First-principles data

According to r2SCAN+SOC + a Boltzmann size-effect model, YNi4Si (space group Cmmm) (averaged over orientations, single crystal with fully diffuse surfaces, with the a axis shorter than b) (remark: not checked against measurements; its bulk resistivity comes from a calculation that missed its lab check) has a film resistivity ρ at t = 5 nm, T = 295 K of 27.2 μΩ cm, a film resistivity ρ at t = 10 nm, T = 295 K of 21.4 μΩ cm, a film resistivity ρ at t = 20 nm, T = 295 K of 18.3 μΩ cm and a film resistivity ρ at t = 50 nm, T = 295 K of 16.5 μΩ cm.